Simulation summary

thiourea (CH4N2S) phase VI (Pnma), at 3 GPa
functional: HSE06+D3
me*: 1.64 m₀